Simulation summary

## tetragonal Y$_{5}$RuCu$_{4}$ intermetallic (P4/mmm)
r2SCAN results
interband contribution to ε$_{2}$ at 3 eV: 6.8
interband contribution to ε$_{2}$ at 5 eV: 9.0

## tetragonal scandium platinum copper silicide (Sc$_{2}$Pt$_{3}$CuSi$_{4}$) (P$\bar{4}$m2)
r2SCAN results
interband contribution to ε$_{2}$ at 3 eV: 13
interband contribution to ε$_{2}$ at 5 eV: 6.9

## trigonal barium palladium germanide (Ba$_{2}$PdGe$_{6}$) (P$\bar{3}$m1)
r2SCAN results
interband contribution to ε$_{2}$ at 0.5 eV: 18
interband contribution to ε$_{2}$ at 0.75 eV: 21
interband contribution to ε$_{2}$ at 1 eV: 24
interband contribution to ε$_{2}$ at 1.25 eV: 24
interband contribution to ε$_{2}$ at 1.5 eV: 27
interband contribution to ε$_{2}$ at 2 eV: 18

## orthorhombic lanthanum rhodium boride (La$_{2}$Rh$_{5}$B$_{4}$) (Fmmm)
r2SCAN results
interband contribution to ε$_{2}$ at 3 eV: 12
interband contribution to ε$_{2}$ at 5 eV: 9.8

## FeNi2InN (P4/mmm)
r2SCAN results
interband contribution to ε$_{2}$ at 0.5 eV: 24
interband contribution to ε$_{2}$ at 0.75 eV: 24
interband contribution to ε$_{2}$ at 1 eV: 22
interband contribution to ε$_{2}$ at 1.25 eV: 20
interband contribution to ε$_{2}$ at 1.5 eV: 18
interband contribution to ε$_{2}$ at 2 eV: 13

## tetragonal Ca$_{2}$Pt$_{4}$ZnSn$_{3}$ intermetallic (P$\bar{4}$m2)
r2SCAN results
interband contribution to ε$_{2}$ at 0.5 eV: 91
interband contribution to ε$_{2}$ at 0.75 eV: 46
interband contribution to ε$_{2}$ at 1 eV: 31
interband contribution to ε$_{2}$ at 1.25 eV: 22
interband contribution to ε$_{2}$ at 1.5 eV: 20
interband contribution to ε$_{2}$ at 2 eV: 9.2

## MnAu6Al (I4/mmm)
r2SCAN results
interband contribution to ε$_{2}$ at 3 eV: 9.4
interband contribution to ε$_{2}$ at 5 eV: 5.4

## orthorhombic Mg$_{14}$ZnAl intermetallic (Amm2)
r2SCAN results
interband contribution to ε$_{2}$ at 0.5 eV: 158
interband contribution to ε$_{2}$ at 0.75 eV: 129
interband contribution to ε$_{2}$ at 1 eV: 77
interband contribution to ε$_{2}$ at 1.25 eV: 51
interband contribution to ε$_{2}$ at 1.5 eV: 28
interband contribution to ε$_{2}$ at 2 eV: 10

## tetragonal lanthanum nickel palladium germanide (La$_{2}$Ni$_{4}$PdGe$_{3}$) (P$\bar{4}$m2)
r2SCAN results
interband contribution to ε$_{2}$ at 0.5 eV: 70
interband contribution to ε$_{2}$ at 0.75 eV: 35
interband contribution to ε$_{2}$ at 1 eV: 21
interband contribution to ε$_{2}$ at 1.25 eV: 20
interband contribution to ε$_{2}$ at 1.5 eV: 19
interband contribution to ε$_{2}$ at 2 eV: 16

## WRuPd (Cmcm)
r2SCAN results
interband contribution to ε$_{2}$ at 3 eV: 31
interband contribution to ε$_{2}$ at 5 eV: 11

## hexagonal tantalum niobium telluride (TaNbTe$_{4}$) (P$\bar{6}$m2)
r2SCAN+rVV10 results
interband contribution to ε$_{2}$ at 3 eV: 10
interband contribution to ε$_{2}$ at 5 eV: 12

## Y2Rh3Cu (R-3m)
r2SCAN results
interband contribution to ε$_{2}$ at 0.5 eV: 66
interband contribution to ε$_{2}$ at 0.75 eV: 59
interband contribution to ε$_{2}$ at 1 eV: 45
interband contribution to ε$_{2}$ at 1.25 eV: 41
interband contribution to ε$_{2}$ at 1.5 eV: 31
interband contribution to ε$_{2}$ at 2 eV: 21

## Y3Ir3In2Sn (Amm2)
r2SCAN results
interband contribution to ε$_{2}$ at 3 eV: 16
interband contribution to ε$_{2}$ at 5 eV: 9.0

## Ni5AuZn6 (Cmmm)
r2SCAN results
interband contribution to ε$_{2}$ at 0.5 eV: 23
interband contribution to ε$_{2}$ at 0.75 eV: 21
interband contribution to ε$_{2}$ at 1 eV: 20
interband contribution to ε$_{2}$ at 1.25 eV: 20
interband contribution to ε$_{2}$ at 1.5 eV: 18
interband contribution to ε$_{2}$ at 2 eV: 13

## orthorhombic neodymium palladium germanide (Nd$_{2}$Pd$_{3}$Ge$_{5}$) (Ibam)
r2SCAN results
interband contribution to ε$_{2}$ at 3 eV: 13
interband contribution to ε$_{2}$ at 5 eV: 8.1

## hexagonal Ni$_{2}$PTe$_{2}$ (P6$_{3}$/mmc)
r2SCAN+rVV10 results
interband contribution to ε$_{2}$ at 3 eV: 11
interband contribution to ε$_{2}$ at 5 eV: 6.9